Computed values

When TiB2 (P6/mmm) is measured, the work function is 4.08 eV (extrapolated to 0 K from linear high-temperature dependence). A (11-20) slab of AlB2-type titanium diboride (7.5 Å slab) was studied in LDA, where its workfunction equals 4.7 eV.
The (110) surface of MnPd2Li (space group Fm-3m) (6.4 Å film) was studied in r²SCAN, where its workfunction equals 4.2 eV.
A (110) slab of WGeSi (space group P4/mmm) (6.9 Å slab) was studied in PBEsol, where its workfunction equals 4.4 eV.
Within r²SCAN, a thin (0001)-oriented layer of silver (thickness ~10 Å, Al replacing the outermost Ag atoms) is found to have a workfunction of 4.2 eV.
Within PBEsol, a (11-20) slab of PbSnTe2 (space group R-3m) (6.8 Å slab) is found to have a workfunction of 4.4 eV.
Within PBE, a (111) slab of L12 TaCo3 (space group Pm-3m) (8.4 Å slab) is found to have a workfunction of 4.9 eV.
A thin (100)-oriented layer of RhCo (~8 Å slab cut parallel to the {0001} planes of the hexagonal parent structure) was studied in PBE, where its workfunction equals 5.0 eV.
A (11-20) slab of TiTaSi2 (space group P-6m2) (5.8 Å slab) was studied in MS2, where its workfunction equals 3.5 eV.
Within PBEsol, a (001) slab of Ti3CN2 (space group Immm) (4.5 Å slab) is found to have a workfunction of 3.2 eV.
Within PBE, a thin (001)-oriented layer of nickel hydride (thickness ~9 Å, Co replacing the outermost Ni atoms) is found to have a workfunction of 4.8 eV.
A (110) slab of TiGeSi (space group F222) (4.2 Å slab) was studied in PBE (remark: doubtful), where its workfunction equals 3.9 eV.
Within r2SCAN+SOC, a (001) slab of IrPtSi2 (space group P21/m) (6.0 Å slab) is found to have a workfunction of 4.6 eV.
Measurements on In (I4/mmm) find a work function of 4.09 eV (polycrystal, photoelectric effect). Within r2SCAN+D4, a (001) slab of indium (space group Im-3m) (7.4 Å slab) is found to have a workfunction of 4.2 eV.
The (010) surface of SrGa2Al2 (space group C2/m) (4.4 Å film) was studied in PBEsol, where its workfunction equals 3.8 eV.
In experiments on Ti (hcp, P63/mmc), the work function is 4.45 eV ((0001) face). The (0001) surface of Ti (space group P6/mmm) (14.9 Å film) was studied in PBEsol, where its workfunction equals 3.4 eV.
Within PBE, a (110) slab of TiTaSi4 (space group F222) (4.1 Å slab) is found to have a workfunction of 3.9 eV.
A (100) slab of Li3Mg2 (space group C2/m) (21.6 Å slab) was studied in PBE+D3(BJ), where its workfunction equals 3.6 eV.
A nanosheet of nickel(II) telluride (space group R-3m) (1-layer slab) was studied in LDA, where its workfunction equals 4.8 eV.
Within AM05, the (10-10) surface of YSc2N3 (space group P-3m1) (5.6 Å film) is found to have a workfunction of 3.1 eV.
Within PBE+SOC, a thin (101)-oriented layer of RuNi (roughly 8 Å in thickness, corresponding to a {111} face of the cubic parent) is found to have a workfunction of 4.9 eV.
A (0001) slab of PtAu2Cu9 (space group P-3m1) (12.8 Å slab) was studied in PBEsol, where its workfunction equals 5.1 eV.
A (001) slab of W2MoSi6 (space group C222) (6.6 Å slab) was studied in r²SCAN, where its workfunction equals 4.2 eV.
A nanosheet of IrAsI (space group P3m1) (1-layer slab) was studied in PBE (remark: doubtful), where its workfunction equals 4.4 eV.
A (001) slab of ReSTe (space group F-43m) (10.2 Å slab) was studied in HSE03, where its workfunction equals 4.7 eV.